First-principles data

## PbBi2CdO6 (R3), S on the O site (SO) (site 1 of 2), 1 in every 24 substituted
HISS results
theoretical widest gap near the Fermi level: 3.133 eV
theoretical gap between filled and empty levels: 3.133 eV

## MoCuO4-III (P-1), Sb on the Cu site (SbCu), 1 in every 4 substituted
DFT-HSE06 results
remark: not the ground state; doubtful: it includes the strain energy of another functional's geometry
substitution energy: 0.68 eV

## CuPd (R-3m)
r²SCAN+SOC results
density of states within about 0.2 eV of the Fermi level: 0.442 states/eV per atom
mean Fermi velocity: 6.467 10⁵ m/s

## WRhPt (Imm2), (100) surface, 6.8 Å film
DFT-PBEsol results
work function: 4.67 eV

## Zn2Au2Sr (P4/nmm)
PET-OMat-S (machine-learned potential) results
elastic constant C44: 9.10 GPa
Poisson's ratio (Hill average): 0.420
longitudinal speed of sound in a polycrystal: 2.864 km/s
transverse speed of sound in a polycrystal: 1.066 km/s
elastic Debye temperature: 128.4 K

## CrIrGa2 (Fm-3m)
WC results
net magnetic moment: 0.73 μB per atom

## Nb3CN2 (P21), H on the N site (HN) (site 1 of 2), 1 in every 8 substituted
v2-sregTM results
density of states within about 0.4 eV of the Fermi level: 0.367 states/eV per atom

## P2S3 (Pmn21), As on the P site (AsP), 1 in every 16 substituted
HSE06+D3 results
theoretical widest gap near the Fermi level: 3.322 eV
theoretical gap between filled and empty levels: 3.322 eV

## NiSe2 (I41/amd), (110) surface, 9.7 Å film
DFT-HSE06 results
work function: 5.18 eV

## SrTiF5 (C2/c), Zr substituting for Ti, 1 in 4
DFT-r2SCAN results
lattice constant a: 6.816 Å
lattice constant b: 7.255 Å
lattice constant c: 7.701 Å
mean distance from the doped site to its 6 nearest neighbours: 2.024 Å
change in volume per atom: 1.764 %

## Sn2Pd6Si(10-10) (P-62m), 6.0-Å-thick slab
DFT-HSE06 results
remark: doubtful: it includes the strain energy of another functional's geometry
surface energy: 1.29 J/m²

## CaSO4 (I41/a)
DFT-HSE06 results
theoretical widest gap near the Fermi level: 8.251 eV
theoretical gap between filled and empty levels: 8.251 eV

## Hg2CdS3 (I-4m2), neutral S self-interstitial (S_i), 30-atom simulation cell
r²SCANh results
theoretical widest gap near the Fermi level: 0.827 eV
theoretical gap between filled and empty levels: 0.827 eV

## Ru3Ta2Si2 (R3m), neutral Si on the Ru site (SiRu) (site 1 of 3), 28-atom simulation cell
TPSS results
remark: doubtful
net spin moment of the cell: 0.018 μB

## CoMnTiGe(110) (F-43m), 8.1-Å-thick slab
WC results
work function: 4.18 eV

## H2FePO5 (C2/c), N on the O site (NO) (next to 2 H), 3.33% N doping
DFT-HSE06 results
remark: not the ground state
lattice constant a: 6.690 Å
lattice constant b: 7.856 Å
lattice constant c: 7.430 Å
mean distance from the doped site to its 2 nearest neighbours: 1.039 Å
change in volume per atom: 0.068 %

## GaZnCu2Y4 (R-3m), neutral Ga on the Y site (GaY) (next to 4 Cu, 1 Ga and 3 Zn), 32-atom simulation cell
r²SCAN+SOC results
density of states within about 0.4 eV of the Fermi level: 0.664 states/eV per atom

## Sn7Rh5 (I4mm)
DFT-r2SCAN results
lattice constant a: 8.571 Å
lattice constant c: 6.433 Å

## Zr3CoGe2 (Pnma), (001) surface, 15.6 Å film
PET-OMat-S (machine-learned potential) results
surface energy: 1.53 J/m²

## NbS3-I (P-1), sheet, 1 layer
rev-vdW-DF2 results
electron affinity: 4.74 eV

## V2WNbS8 (P3m1), neutral O interstitial (O_i), 36-atom simulation cell
rVV10 results
density of states within about 0.4 eV of the Fermi level: 0.442 states/eV per atom
spin polarisation near the Fermi level: -8.08 %
net spin moment of the cell: 4.5 μB
largest spin moment on one atom: 0.845 μB

## Al2B5N7 (C2), P on the N site (PN) (site 1 of 4), 3.57% P doping
DFT-HSE06 results
lattice constant a: 8.664 Å
lattice constant b: 3.867 Å
lattice constant c: 6.059 Å
mean distance from the doped site to its 4 nearest neighbours: 1.859 Å
change in volume per atom: 2.647 %

## Rh2Ir(001) (I41/amd), 22.8-Å-thick slab
WC results
theoretical band gap: 0.00 eV

## GdSF (P4/nmm), neutral Li interstitial, 24-atom cell, from the pure elements
DFT-PBEsol results
formation energy: 0.32 eV